First-principles data

crystal  space group  functional  ρ [g cm⁻³]  cohesive energy E_c [eV/atom]
BLu3O6  P63/m  PBE  7.50  6.95